First-principles data

GGA-PBEsol gives a (110)-oriented surface of tetragonal Ti2FeIr in P4/mmm (6.3 Å thick layer) a surface energy per unit area of 2.4 J m-2.